Task: estimate the B2GP-PLYP-D3(BJ)//ωB97X-D3(BJ) result for the gas-phase dissociative electron attachment e⁻ + VO(NH2)2 → VO(NH2)⁻ + NH2 (remark: not checked against measurements).
Answer: thermochemical threshold E<sub>th</sub>(0 K) 3.09 eV

Task: estimate the B2GP-PLYP-D3(BJ)//ωB97X-D3(BJ) result for the gas-phase dissociative ionization e⁻ + ZnMe2(PMe3) → ZnMe(PMe3)⁺ + CH3 + 2 e⁻ (remark: not checked against measurements).
Answer: thermochemical threshold E<sub>th</sub>(0 K) 7.40 eV

Q: What does B2GP-PLYP-D3(BJ)//ωB97X-D3(BJ) give for gas-phase negative ion formation via e⁻ + Si<sub>2</sub>F<sub>6</sub> → SiF<sub>3</sub>SiF<sub>2</sub>⁻ + F (parent molecule: hexafluorodisilane) (remark: not checked against measurements)?
A: The thermochemical threshold E<sub>th</sub>(0 K) is 4.31 eV.

Q: What does B2GP-PLYP-D3(BJ)//ωB97X-D3(BJ) give for the gas-phase dissociative ionization e⁻ + Co(CO)2(NO)(NCMe) → Co(CO)2(NCMe) + NO⁺ + 2 e⁻ (NCMe: acetonitrile) (remark: not checked against measurements; spin-contaminated)?
A: The thermochemical threshold E<sub>th</sub>(0 K) is 11.32 eV.

Task: estimate the r²SCAN-D4//ωB97X-D3(BJ) result for dissociative electron capture by gaseous AgCl(N<sub>2</sub>) to form the AgCl⁻ anion and neutral N<sub>2</sub> (remark: not checked against measurements).
Answer: thermochemical threshold E<sub>th</sub>(0 K) -0.98 eV

Q: What does ωB97M-V//ωB97X-D3(BJ) give for the gas-phase dissociative ionization e⁻ + MoI2 → MoI + I⁺ + 2 e⁻ (remark: not checked against measurements; includes a large, rough spin-orbit shift)?
A: The thermochemical threshold E<sub>th</sub>(0 K) is 12.78 eV.

Task: estimate the PBE0-D3(BJ)//ωB97X-D3(BJ) result for dissociative electron attachment to gas-phase C(OH)<sub>2</sub> forming OH⁻ and C(OH) (remark: not checked against measurements).
Answer: thermochemical threshold E<sub>th</sub>(0 K) 3.03 eV

Task: estimate the r²SCAN-D4//ωB97X-D3(BJ) result for the MoBr<sub>2</sub>(CO)⁺ + CO + 2e⁻ channel in electron ionization of gas-phase MoBr<sub>2</sub>(CO)<sub>2</sub> (remark: not checked against measurements).
Answer: thermochemical threshold E<sub>th</sub>(0 K) 10.13 eV

Task: estimate the ωB97M-V//ωB97X-D3(BJ) result for the gas-phase ion-pair formation e⁻ + ZnEt(NEtMe) → ZnEt⁻ + NEtMe⁺ (rearranged) + e⁻ (remark: not checked against measurements).
Answer: thermochemical threshold E<sub>th</sub>(0 K) 7.36 eV

Q: What does CCSD(T)//ωB97X-D3(BJ) give for Rh⁻ formation from gaseous Rh(OH) by electron attachment with loss of neutral OH (remark: not checked against measurements; an atom's spin-orbit lowering may be too small)?
A: The thermochemical threshold E<sub>th</sub>(0 K) is 1.88 eV.

Task: estimate the PBE0-D3(BJ)//ωB97X-D3(BJ) result for the gas-phase dissociative electron attachment e⁻ + Htfac → tfac + H⁻ (parent molecule: trifluoroacetylacetone (enol), tfac: the neutral radical of the trifluoroacetylacetonato ligand) (remark: not checked against measurements).
Answer: thermochemical threshold E<sub>th</sub>(0 K) 3.42 eV

Q: What does B2GP-PLYP-D3(BJ)//ωB97X-D3(BJ) give for the appearance of Br⁺ from gaseous WCl<sub>3</sub>Br under electron impact (co-products: WCl<sub>3</sub> + 2 e⁻) (remark: not checked against measurements)?
A: The thermochemical threshold E<sub>th</sub>(0 K) is 15.04 eV.

Task: estimate the ωB97M-V//ωB97X-D3(BJ) result for the gas-phase ion-pair formation e⁻ + Ge(NMe2)2 → Ge(NMe2)⁺ + NMe2⁻ + e⁻ (remark: not checked against measurements).
Answer: thermochemical threshold E<sub>th</sub>(0 K) 8.81 eV

Q: What does B2GP-PLYP-D3(BJ)//ωB97X-D3(BJ) give for the electron-induced ion-pair dissociation of gaseous Te(CF<sub>3</sub>)Cl into CF<sub>3</sub>⁺ and TeCl⁻ (remark: not checked against measurements)?
A: The thermochemical threshold E<sub>th</sub>(0 K) is 8.79 eV.

Q: What does CCSD(T)//ωB97X-D3(BJ) give for the gas-phase ion-pair formation e⁻ + AlCl3(NCMe) → AlCl2(NCMe)⁺ + Cl⁻ + e⁻ (NCMe: acetonitrile) (remark: not checked against measurements)?
A: The thermochemical threshold E<sub>th</sub>(0 K) is 7.52 eV.

Q: What does r²SCAN-D4//ωB97X-D3(BJ) give for the gas-phase dissociative ionization e⁻ + InH2(NEtMe) → InH2 + NEtMe⁺ (rearranged) + 2 e⁻ (remark: not checked against measurements)?
A: The thermochemical threshold E<sub>th</sub>(0 K) is 7.80 eV.

Q: What does ωB97M-V//ωB97X-D3(BJ) give for the gas-phase ion-pair formation e⁻ + pyridine → C5H4N⁺ (SMILES [c]1ccncc1) + H⁻ + e⁻ (remark: not checked against measurements)?
A: The thermochemical threshold E<sub>th</sub>(0 K) is 12.44 eV.

Q: What does r²SCAN-D4//ωB97X-D3(BJ) give for the TaO(OH)<sub>2</sub>⁺ + OH + 2e⁻ channel in electron ionization of gas-phase TaO(OH)<sub>3</sub> (remark: not checked against measurements)?
A: The thermochemical threshold E<sub>th</sub>(0 K) is 13.18 eV.

Q: What does ωB97M-V//ωB97X-D3(BJ) give for the gas-phase dissociative ionization e⁻ + Si(tBu)Cl2 → Si(tBu)Cl + Cl⁺ + 2 e⁻ (remark: not checked against measurements)?
A: The thermochemical threshold E<sub>th</sub>(0 K) is 16.33 eV.

Task: estimate the r²SCAN-D4//ωB97X-D3(BJ) result for the gas-phase dissociative ionization e⁻ + CH2FCF3 → CF3CH2 + F⁺ + 2 e⁻ (parent molecule: 1,1,1,2-tetrafluoroethane).
Answer: thermochemical threshold E<sub>th</sub>(0 K) 22.04 eV

Task: estimate the r²SCAN-D4//ωB97X-D3(BJ) result for the gas-phase dissociative ionization e⁻ + Si(OMe)3(OPh) → Si(OMe)2(OPh) + OCH3⁺ (rearranged) + 2 e⁻ (remark: not checked against measurements).
Answer: thermochemical threshold E<sub>th</sub>(0 K) 12.41 eV

Q: What does CCSD(T)//ωB97X-D3(BJ) give for the gas-phase dissociative electron attachment e⁻ + IrF2Cl → IrF2⁻ + Cl (remark: not checked against measurements)?
A: The thermochemical threshold E<sub>th</sub>(0 K) is -0.29 eV.

Task: estimate the r²SCAN-D4//ωB97X-D3(BJ) result for dissociative ionization of gas-phase MnBr(CO)2 by electron impact to give Mn(CO)2⁺ + Br + 2e⁻ (remark: not checked against measurements).
Answer: thermochemical threshold E<sub>th</sub>(0 K) 10.47 eV

Q: What does ωB97M-V//ωB97X-D3(BJ) give for the gas-phase dissociative ionization e⁻ + SnMe3(OSiH3) → SnMe2(OSiH3) + CH3⁺ + 2 e⁻ (remark: not checked against measurements)?
A: The thermochemical threshold E<sub>th</sub>(0 K) is 12.70 eV.

Task: estimate the PBE0-D3(BJ)//ωB97X-D3(BJ) result for the gas-phase dissociative electron attachment e⁻ + Hf(NMe2)(OH)2 → Hf(NMe2)(OH)⁻ + OH (remark: not checked against measurements).
Answer: thermochemical threshold E<sub>th</sub>(0 K) 5.26 eV

Q: What does ωB97M-V//ωB97X-D3(BJ) give for the electron-induced dipolar dissociation of gaseous SbO(OH) into O⁻ and Sb(OH)⁺ (remark: not checked against measurements)?
A: The thermochemical threshold E<sub>th</sub>(0 K) is 11.17 eV.

Task: estimate the PBE0-D3(BJ)//ωB97X-D3(BJ) result for the gas-phase dissociative ionization e⁻ + YCl3(NHMe2) → YCl2(NHMe2) + Cl⁺ + 2 e⁻ (remark: not checked against measurements).
Answer: thermochemical threshold E<sub>th</sub>(0 K) 18.63 eV

Q: What does ωB97M-V//ωB97X-D3(BJ) give for the gas-phase dissociative ionization e⁻ + Hnacnac → CH3NHCCHC(CH3)NCH3 + CH3⁺ + 2 e⁻ (parent molecule: N,N'-dimethyl-2,4-pentanediimine (enamine))?
A: The thermochemical threshold E<sub>th</sub>(0 K) is 14.04 eV.

Q: What does B2GP-PLYP-D3(BJ)//ωB97X-D3(BJ) give for the gas-phase dissociative electron attachment e⁻ + Ta(NMe2)4 → Ta(NMe2)3 + NMe2⁻ (remark: not checked against measurements)?
A: The thermochemical threshold E<sub>th</sub>(0 K) is 3.16 eV.

Q: What does PBE0-D3(BJ)//ωB97X-D3(BJ) give for dissociative electron attachment to gas-phase TeH(SH) forming SH⁻ and TeH (remark: not checked against measurements)?
A: The thermochemical threshold E<sub>th</sub>(0 K) is -0.03 eV.

Task: estimate the CCSD(T)//ωB97X-D3(BJ) result for the gas-phase ion-pair formation e⁻ + RuO3F2 → RuO3F⁺ + F⁻ + e⁻ (remark: not checked against measurements; some of this molecule's thresholds have a large triples correction).
Answer: thermochemical threshold E<sub>th</sub>(0 K) 8.42 eV

Q: What does r²SCAN-D4//ωB97X-D3(BJ) give for the gas-phase dissociative electron attachment e⁻ + Ir(C5Me5)(CO)2 → Ir(CO)2 + C5Me5⁻ (remark: not checked against measurements)?
A: The thermochemical threshold E<sub>th</sub>(0 K) is 2.92 eV.